Relaxed structures from a DFT study of Tc on Ti's site in TiO2 (P42/mnm)

They can include metastable forms, forms that only their symmetry keeps from distorting, and reference structures, such as a clean host or a free molecule. Many lattices were held, and may come from another functional. Learned potentials proposed many of the starting structures, and made any amorphous part.

A supercell with the defect (96 O, 1 Tc and 47 Ti atoms, charge -2, net moment 3 μB), relaxed in HSE06:
144
Lattice="0 9.1924 8.8595 9.1924 0 -8.8595 0 9.1924 -8.8595" pbc="T T T"
Ti 9.18 9.182 -14.896
O 7.793 7.794 -14.75
O 8.309 5.496 -13.292
O 5.496 8.31 -13.292
O 8.292 10.101 -13.274
Ti 6.93 11.515 -13.263
Ti 9.183 4.586 -11.806
O 7.794 7.794 -11.805
Ti 4.583 9.173 -11.805
O 5.997 10.601 -11.809
O 7.78 12.39 -11.812
O 8.302 5.493 -10.338
Ti 6.951 6.953 -10.337
O 5.492 8.303 -10.339
O 3.701 10.082 -10.337
O 8.295 10.099 -10.338
Ti 6.922 11.423 -10.342
O 5.486 12.898 -10.334
O 8.313 14.674 -10.336
O 7.774 3.206 -8.862
Ti 4.634 4.632 -8.863
O 5.997 5.998 -8.863
O 3.204 7.775 -8.862
O 7.791 7.792 -8.876
O 5.994 10.592 -8.863
O 7.786 12.39 -8.859
Ti 4.612 13.774 -8.882
Tc 0.006 9.2 -8.839
Ti 4.605 9.203 -8.848
Ti 9.148 13.746 -8.85
O 5.961 15.154 -8.789
O 7.807 17 -8.785
Ti 6.881 16.077 -7.45
Ti 6.869 2.342 -7.384
O 5.479 3.706 -7.388
O 3.704 5.48 -7.387
O 8.299 5.491 -7.389
Ti 2.339 6.865 -7.386
O 5.489 8.299 -7.388
O 3.703 10.081 -7.383
O 8.297 10.091 -7.393
Ti 2.287 11.488 -7.369
Ti 6.889 11.486 -7.351
O 5.482 12.874 -7.374
O 8.307 14.674 -7.381
O 8.24 0.972 -7.31
Ti 6.865 6.87 -7.341
O 0.97 8.241 -7.31
O 5.977 1.417 -5.899
O 3.188 3.189 -5.912
O 7.769 3.222 -5.894
Ti 4.57 4.572 -5.868
O 1.415 5.979 -5.899
O 5.995 5.996 -5.931
O 3.22 7.771 -5.893
O 7.792 7.793 -5.93
Ti 4.599 9.193 -5.89
Ti 9.165 9.151 -5.873
O 1.405 10.598 -5.916
O 6.001 10.59 -5.911
O 3.191 12.383 -5.902
O 7.78 12.385 -5.913
Ti 4.596 13.766 -5.895
O 5.996 15.188 -5.88
O 8.301 10.108 -4.452
Ti 6.896 16.088 -4.486
O 5.478 3.69 -4.439
O 3.689 5.478 -4.438
O 8.308 5.494 -4.429
Ti 2.304 6.949 -4.406
Ti 6.895 6.892 -4.36
O 0.907 8.294 -4.415
O 5.492 8.309 -4.428
O 3.695 10.082 -4.437
Ti 2.295 11.484 -4.412
Ti 6.968 11.482 -4.426
O 0.888 12.889 -4.437
O 5.485 12.895 -4.433
O 3.702 14.678 -4.432
O 3.186 3.187 -2.959
O 5.967 5.968 -3.026
O 3.195 7.782 -2.951
O 7.821 7.821 -3.024
Ti 0.007 9.219 -3.025
O 1.402 10.595 -2.958
O 5.98 10.607 -2.966
O 3.184 12.377 -2.958
O 7.778 12.408 -2.967
Ti 4.648 13.852 -2.987
O 1.414 15.173 -2.966
O 6 15.194 -2.956
O 3.214 16.971 -2.968
Ti 4.587 4.611 -2.935
O 1.406 5.999 -2.948
Ti 4.638 9.23 -2.938
Ti 0.039 13.821 -2.938
Ti 9.184 9.188 -2.829
Ti 2.321 2.323 -1.472
O 0.889 3.702 -1.478
O 3.705 5.487 -1.474
Ti 2.242 6.923 -1.482
Ti 6.894 6.894 -1.47
O 0.906 8.296 -1.472
O 5.481 8.314 -1.477
O 3.698 10.089 -1.477
O 8.239 10.144 -1.54
Ti 2.339 11.53 -1.469
O 0.896 12.891 -1.478
O 5.484 12.901 -1.48
O 3.706 14.678 -1.482
O 0.95 17.432 -1.54
Ti 6.851 11.507 -1.442
Ti 2.305 16.043 -1.443
O 1.422 1.424 0
O 3.191 3.191 0.001
Ti 0.011 4.618 0.011
O 1.4 5.994 -0.003
O 3.198 7.786 0.002
Ti 0.028 9.195 0.031
Ti 4.557 9.162 0.01
O 1.404 10.597 -0.003
O 5.99 10.611 0
O 3.19 12.383 -0.005
O 1.417 15.184 0
O 0.888 3.703 1.477
O 3.683 5.483 1.487
Ti 2.335 6.858 1.505
O 0.895 8.301 1.468
O 5.482 8.308 1.479
O 3.697 10.087 1.475
Ti 2.285 11.483 1.483
O 0.894 12.89 1.475
O 1.399 6 2.948
O 3.194 7.779 2.947
O 1.406 10.599 2.948
Ti 0.002 4.604 2.97
Ti 4.646 9.244 2.959
Ti 0.048 13.837 2.96
Ti 2.294 6.959 4.429
O 0.916 8.3 4.407
O 3.694 10.081 4.432
Ti 2.27 11.458 4.441
O 0.888 12.888 4.432
O 1.406 10.599 5.91
